r²SCAN+D3(BJ) run on Zr₂TiSSe₅ (Cm, #8), pressure: 1 GPa finished: longest distance from S to its first shell of neighbours = 2.540 Å, change in volume = -2.884 %
DFT-HSE06 run on CsRb2As (Fm-3m) finished: lattice constant a = 8.614 Å, density = 3.936 g/cm³, mean distance to the nearest neighbour = 3.730 Å